Computed values

1. Ba₃Te₂O₉ (P6₃/mmc, no. 194): r²SCAN optical dielectric constant calculated with r2SCAN 3.61
2. YAgTe2 (P-421m): r²SCAN optical dielectric constant calculated with r2SCAN 9.58
3. TiSi₂O₆ (C2/c, no. 15): r²SCAN optical dielectric constant calculated with r2SCAN 3.39
4. ordered GaAs₀.₂₅P₀.₇₅ (P-43m, no. 215): r²SCAN optical dielectric constant calculated with r2SCAN 9.82